First-principles data

With DD-RSH-CAM, as a correction to r2SCAN, we obtain for a (100) slab of Hf1 O4 Si1 (I4$_1$/amd) an IP (DD-RSH-CAM) of 10.18 eV and a DD-RSH-CAM electron affinity of 1.23 eV.